Calculated properties

Zr4GaO2S [P-6m2] was studied in revTPSS, where its density of states within about 0.2 eV of the Fermi level equals 0.576 states/eV per atom.
Hf2SnAs3 [P-4m2] (on the lattice of Hf2GeAs3) was studied in N12-SX, where its density of states within about 0.2 eV of the Fermi level equals 0.191 states/eV per atom.